Calculated properties

At the r2SCAN level, a fluorine atom occupying an oxygen lattice site paired with hydrogen at an interstitial site in alpha-aluminum(III) oxide (spin magnetic moments of 0 and 1 μB in charge states +2 and +1, respectively, metastable in charge state +2) (remark: one charge is never the lowest (negative U); the pair isn't bound at some charges; one vibration describes it poorly; such values missed their lab check) shows a Huang-Rhys parameter for charge state +2, from the relaxed geometry of charge state +1 of 32, an effective mode energy in charge state +2, one-dimensional +2/+1 configuration coordinate of 133 meV and an effective mode energy in charge state +1, one-dimensional +2/+1 configuration coordinate of 70 meV.

At the rev-vdW-DF2 level, the reaction Al(CH3CH(CH2)CH3)I2* → Al(CH3CH(CH2)CH3)I* + I* on Al/Cu-terminated η2-CuAl(001) (axes b < c < a) (remark: this method puts whole depositions too far uphill) shows an energy of reaction with all species adsorbed separately of 0.20 eV.

According to ωB97M-V//r²SCAN+rVV10, the etch reaction PbF2(s) + 2 HCOOH(g) → Pb(HCOO)2(g) + 2 HF(g) of bulk PbF2 in Fm-3m (remark: only r2SCAN+rVV10 has a lab check's verdict) has an overall reaction energy per removed atom of 2.11 eV.

According to r²SCAN ΔSCF on r²SCAN+rVV10 geometries, a surface Zr atom (bonded to 6 O and H; 1.1 Å below the adsorbate-free surface's top heavy atom) beside intact adsorbed SiH2(NEt2)2 on clean (-111) face of ZrO2 in the monoclinic phase (areal coverage of 0.75 per square nanometer) (remark: its lab check passed, but had no case like this; less sure for a transition metal in a compound) has a Zr 3d5/2 BE shift from the substrate signal of 0.06 eV, an initial-state contribution to the Zr 3d5/2 core-level shift relative to the substrate peak of 0.06 eV and a final-state term of ΔEB(Zr 3d5/2) relative to the substrate peak of 0.00 eV.

At the HSE06-D3(BJ)//r²SCAN+rVV10 level, the etch step (*Si)3CH + H(g) → (*Si)2CH2 + *Si• (H• breaking the C-Si back bond, from the C side) on (000-1) face of 4H-SiC with one hydrogen atom bonded to every surface carbon atom (simulation box with 0.98 nm² in-plane area) (remark: on the hexagonally stacked one of this polytype's two terraces) shows a calculated energy gap Eg of the thin slab with its surface states prior to the reaction of 3.52 eV, a highest occupied level of the slab relative to the vacuum level before reaction of -4.48 eV, a vacuum-aligned LUMO level of the starting slab of -0.96 eV, a calculated HOMO–LUMO gap of the thin slab at the transition state, including surface states of 1.03 eV and a calculated Eg of the thin slab with adsorbed products, surface states included of 1.64 eV.

At the PBEsol on r²SCAN+rVV10 geometries level, a perovskite cell of 8 CaTiO3 units with co-substitution of 1 Ti by In and 1 O by F (zero-stress geometry in P1, lowest-energy atomic arrangement found, axes chosen so that apc ≤ bpc ≤ cpc) (remark: this method missed its lab check) shows a high-frequency dielectric constant along a of 5.67, an electronic dielectric constant ε∞ along b of 5.69 and an ε∞ along c of 5.49.

At the r²SCAN-D4//ωB97X-D3(BJ) level, the gas-phase ligand exchange Rh(EtCp)(chd) + AlCl3 → Rh(chd)Cl + Al(EtCp)Cl2 (chd: 1,3-cyclohexadiene) (remark: not checked against measurements) shows an enthalpy of reaction at 298 K of 129.5 kJ mol⁻¹.

According to HSE06 on r²SCAN geometries, an O atom (bonded to 3 Ga and 1 Zn at 1.92 to 2.18 Å) in amorphous Ga-Zn mixed oxide with a molar Ga-to-Zn ratio of 1:1 (pristine, quenched model 3) (remark: such values missed their lab check; a learned potential made the glass) has a ¹⁷O quadrupole coupling constant (C_Q) of 2.82 MHz.

According to rev-vdW-DF2, the band of the antisymmetric stretch of H bonded to Mo and Si (mixed with the symmetric stretch of H bonded to Mo and Si; the higher in wavenumber of 2 such; one mode per cell) at the reacting site before the step SiH2Cl* → SiH2* + Cl* (earlier: SiH2Cl2 dissociates at its bond to Cl) on bare Mo(110) (1.1 nm² cell) (remark: such values missed their lab check in r2SCAN+rVV10) has a harm. freq. of 1159 1/cm.

At the RPBE//rev-vdW-DF2 level, the reaction SiH2I2* → SiH2I* + I* on Si-terminated CoSi2(111) precovered with 2.7 Me-amd per nm² (1.49 nm² cell, Me-amd: N,N'-dimethylacetamidinate) (remark: not checked against measurements; the layer rearranges into a lower form than its reference; an adsorbed state may be short-lived; the layer has a lower arrangement that the search missed) shows an energy of reaction with all species adsorbed separately of -0.74 eV.

At the ωB97M-V/SMD//B3LYP-D4 level, the Si-O bond-cleavage reaction of Si(C(CH3)3)(OH)2-OSiH3 with H3PO4 in aqueous medium (cluster model of low-k film or silane monolayer) (3 added explicit waters, c(etchant) = 1 mol/L, along the associative path) (remark: this method missed its lab check; in ωB97M-V/SMD it lies below a neighboring minimum, so is no barrier from that side) shows a ΔG of TS2 vs. separated reactants (H transfer, 25 °C) of 90.2 kJ mol⁻¹ and a TS3 free energy referenced to the free reactants (H transfer, 25 °C) of 94.7 kJ mol⁻¹.

At the ωB97M-V/SMD//B3LYP-D4 level, the combined attack of HF(aq) and H3O⁺(aq) that cleaves the Si–N bond in silicon nitride modeled as the cluster Si(NH2)3-NHSi(OH)3 (3 additional explicit water molecules, 1 M preassociated etchant, associative pathway) (remark: this method missed its lab check) shows a Gibbs free energy of the reactant complex relative to the separated reactants at 25 °C of -43.9 kJ mol⁻¹, a ΔG of TS1 for Si-F bond formation at 25 °C with respect to the separate reactants of -27.7 kJ mol⁻¹, a Gibbs free energy of the first intermediate (adduct) relative to the separated reactants at 25 °C of -125.1 kJ mol⁻¹, a free energy of the second transition state (formation of the Si–O bond) relative to the isolated reactants at 25 °C of -86.2 kJ mol⁻¹ and a ΔG(separated reactants → adduct Int2) at 25 °C of -87.5 kJ mol⁻¹.

According to LAK on r²SCAN geometries, MgZnO2 (Pmc21) with W on 3.12% of the Mg sites (6.6×10²⁰ cm⁻³) (ordered alloy, periodic array of neutral dopants, at the undoped r2SCAN lattice, site symmetry m, no spin-orbit coupling) (remark: not checked against measurements; another form is close in energy, and other methods may prefer it; one dopant per cell can't show mixed charge states) has a free-electron density normalized to the dopant density (n/N_dop) of 1.

According to r2SCAN, InAlP2 (P-4m2) with C on 3.12% of the P sites (6.8×10²⁰ cm⁻³) (ordered alloy, periodic array of neutral dopants, at the undoped r2SCAN lattice, no spin-orbit coupling) (remark: not checked against measurements) has an EV − EF of 0.205 eV and a conduction band minimum relative to the Fermi level of 2.119 eV.

According to r2SCAN, copper dialuminide (CuAl2) in I4/mcm (C16-type, [100] tensile loading, transverse and shear stresses relaxed) has a true stress at 1% elongation of 1.71 GPa, a true stress at 2.5% elongation of 4.04 GPa, a true stress at 5% elongation of 7.33 GPa, a true stress at 7.5% elongation of 10.8 GPa, a true stress at 8.1% elongation of 11.3 GPa and a true stress at 8.8% elongation of 11.6 GPa.

According to harmonic transition-state theory on rev-vdW-DF2, CH3OH* → CH2OH* + H* on Ru(10-15) precovered with 8.9 CO/nm² (slab area 1.35 × 10⁻¹⁴ cm² per cell) (remark: this method missed its lab check on clean surfaces' barriers; the barrier may be too high, as the path starts above the reactants' lowest state; the layer rearranges into a higher form than its reference, and a lower one may exist; the search may have missed a lower arrangement of the layer) has a log10 k_fwd (s⁻¹) at 200 °C of 5.9, a log10 k_fwd (s⁻¹) at 300 °C of 7.1, a log10 k_fwd (s⁻¹) at 400 °C of 7.9 and a log10 of the backward rate constant in site⁻¹ s⁻¹ at 300 °C and unit coverages of 7.5.

At the r2SCAN level, an O atom (bonded to 3 Ga and 1 Zn; to 2 Ga and 1 Zn without the defect; 2.71 Å from the defect) at an O vacancy with one H 2.6 Å away (charge -1; as H on metal; the missing O was bonded to 2 In and 2 Zn; the metals nearest to the vacant site are In at 1.6 Å, In at 2.0 Å, Zn at 2.2 Å, Zn at 2.3 Å and Ga at 3.4 Å) in low-density amorphous InGaZnO4 (5.24 g/cm³) (remark: not checked against measurements; a learned potential made the glass; metals trap two of the electrons, and in HSE06 such forms are almost never as stable as charge +1; without the cell's charged background, about 0.2 eV higher per unit of positive charge; with the core hole its sign may differ) shows an O 1s BE shift (initial state only) vs. mean O BE of the defect-free film of 0.29 eV and a change in the atom's initial-state O 1s binding energy on introducing the defect of 0.18 eV.

At the PBE0-D3(BJ) level, the gas-phase reaction LaCp2Br → LaCp2 + Br (remark: not checked against measurements) shows a ΔS of reaction at T = 298 K and p = 1 bar of 132 J/(mol K).

According to rev-vdW-DF2, an ordered monolayer of the phosphonic acid C11H23O3P (R-PO(OH)2 → RPO3H* + ½ H2, R = undec-10-enyl) on clean Ir(111) (surface density 4.49 molecules per nm², 2 in each cell) (remark: this kind of calculation missed its lab check; such tilts were far too large) has a mean tilt angle θ of the tails relative to the surface normal of 40.5 deg.

According to HSE06, a calcium atom occupying a hafnium lattice site paired with a nitrogen atom occupying an oxygen lattice site in baddeleyite-type hafnium(IV) oxide (charge 0, spin 1/2, on the O site with 3 Hf at a mean 2.08 Å, about C1 symmetry, nucleus: Hf with 6 O at 2.05 to 2.25 Å and 1 N at 2.40 Å, 2.4 Å from the atom with the most spin) has a spin-up minus spin-down electron count in the atom's Voronoi cell of 0.004 electrons and a d contribution to the site's PAW-sphere spin magnetisation of 0.002 electrons.

At the PBEsol with a finer k-mesh on r²SCAN+rVV10 geometries level, a wurtzite-phase AlN(0001) layer between two aluminum (111) contacts held at the same potential (8 cation planes thick, fcc Al strained to fit the film, abrupt single-domain model, polarized from bottom to top, with one N vacancy in the layer of cation plane 7 from the bottom, one per 58 Å², neutral cell) (remark: not checked against measurements; an electrode reconstructed) shows an uncorrected E_form per vacancy with μ set by N2 at 0 K of 4.88 eV.

According to HSE06, interstitial Ge in zinc-blende GaP in F-43m (in the lowest form on its migration path) (remark: a rival form or path lies close; not checked against measurements) has an isotropic elastic dipole in charge state +2 with the Fermi level at the VBM (positive for lattice expansion) of 13.8 eV.

At the PBEsol on HSE06 geometries level, a carbon atom occupying an oxygen lattice site paired with a fluorine atom occupying an oxygen lattice site in cubic diindium trioxide (charge 0, spin 1/2, about C1 symmetry, nucleus: O with 4 In at 2.14 to 2.33 Å, 2.79 Å from the atom with the most spin) (remark: this charge is never the stable one) shows a ¹⁷O A_iso of -35.4 MHz, a ¹⁷O anisotropic HFCC A_aniso (A∥ = A_iso + 2A_aniso) of -18.5 MHz, a ¹⁷O nuclear quadrupole coupling e²Qq/h of 2.52 MHz and a spin-up minus spin-down electron count in the atom's Voronoi cell of 0.116 electrons.

At the r2SCAN level, an O atom (bonded to 1 In and 2 Ga; 3.08 Å from the defect) at an O vacancy with two H 4.2 and 7.2 Å away (charge +2; as one H on metal and a hydroxyl; the missing O was bonded to 3 Ga; the metals nearest to the vacant site are Ga at 1.9 Å, Ga at 2.2 Å, Ga at 2.3 Å, Ga at 3.0 Å and Ga at 3.0 Å) in amorphous In-Ga mixed oxide with a molar In-to-Ga ratio of 1:5 (remark: such values missed their lab check; a learned potential made the glass) shows a ¹⁷O quadrupole coupling constant (C_Q) of 6.74 MHz and an EFG tensor asymmetry of 0.46.

At the HSE06 on r²SCAN geometries level, an In atom (bonded to 5 O; 3.45 Å from the defect) at an O vacancy (charge 0; the missing O was bonded to 3 In; nearest metals In at 1.7 Å, In at 2.1 Å, In at 3.4 Å, In at 3.6 Å and In at 3.8 Å) in amorphous In-Zn mixed oxide with a molar In-to-Zn ratio of 2:1 (remark: such values missed their lab check, which had only other elements; a learned potential made the glass; it may ionize in a larger cell) shows a quadrupole coupling constant C_Q of ¹¹⁵In of 111 MHz.

At the CCSD(T)//ωB97X-D3(BJ) level, the gas-phase protolysis VOCl3 + CH3CH(CH3)OH → VO(CH3CH(CH3)O)Cl2 + HCl (remark: the same calculation in ωB97M-V missed its lab check on transition metals' reaction enthalpies) shows an enthalpy of reaction at 298 K of -34.8 kJ mol⁻¹.

At the HSE06 level, a zirconium atom occupying a zinc lattice site in Zn4SeS3 in P-43m (ordered alloy, elemental reference states for all atomic chemical potentials) (remark: a hybrid suits this metal reservoir poorly; not checked against measurements) shows a formation energy for EF in the middle of the band gap of 0.08 eV, a thermodynamically stable charge state at EF = E_VBM + Eg/2 of 2 e, a formation energy E_f of the defect with charge +2 for a Fermi level at the top of the valence band of -2.95 eV, a formation energy E_f of the defect with charge +1 for a Fermi level at the top of the valence band of -1.38 eV and a formation energy E_f of the defect with charge 0 for a Fermi level at the top of the valence band of 1.20 eV.

At the transition-state theory on r²SCAN+rVV10 level, the reaction F* + BF2* → BF3 (ligand's removal by a reducing agent's fragment; following BF3 → BF2* + F*; the grafted B is bonded to two Cu of the surface) on clean Cu(111) (slab model with a 0.88 nm² lateral cell) (remark: not checked against measurements) shows a decadic logarithm of the kinetic constant for passing over the barrier, k in s⁻¹, at 100 °C of 8.7, a decadic logarithm of the kinetic constant for passing over the barrier, k in s⁻¹, at 200 °C of 9.5, a decadic logarithm of the kinetic constant for passing over the barrier, k in s⁻¹, at 300 °C of 10.1 and a decadic logarithm of the kinetic constant for passing over the barrier, k in s⁻¹, at 400 °C of 10.4.

At the r²SCAN+rVV10 level, polar orthorhombic (Pca21) Hf0.5Zr0.5O2 with Mg on 6.25% of the cation sites and compensating vacancies on 3.12% of the O sites ((111) film at -2% biaxial strain, one quasi-random Hf15Zr15Mg2O62 cell) shows an effective coordination number of Mg of 5.4, an average first-shell bond length of Mg of 2.075 Å, an effective coordination number of Hf of 6.6, an average first-shell bond length of Hf of 2.111 Å, an effective coordination number of Zr of 6.6 and an average first-shell bond length of Zr of 2.129 Å.

According to r²SCAN with a full core hole, an O atom (neighbours Zn at 1.85 Å (which has 4 O), In at 2.04 Å (5 O), In at 2.04 Å (6 O)) in amorphous In-Zn mixed oxide with a molar In-to-Zn ratio of 5:1 (pristine structure from quench run 4, 1 eV line broadening, absolute energy scale set by the measured peak of ZnO) (remark: not checked against measurements; a learned potential made the glass) has an O K-edge XANES peak cross-section (only peak) of 0.81 Mb.

According to PBEsol, disorder due to antisite defects in osmium monosilicide (OsSi) in Pm-3m (long-range order parameter S = 0.75 (S = 1 fully ordered, S = 0 fully random), ferromagnetic starting moments) (remark: the lattice partly rebuilt itself on relaxing; relaxed without spin) has a ρ of 13.7 g cm⁻³ and a volume change relative to the perfect crystal with the same number of lattice sites (uncertainty at least 0.5 percentage points) of 4.1 %.

According to HSE06 on r²SCAN geometries, an added magnesium atom in borosilicate glass with B:Si = 4:15 (charge q = +2, average of all cells) (remark: not checked against measurements; the glass is a bond-switching model) has an overall barrier to travel 10 Å from the most stable position of 1.43 eV.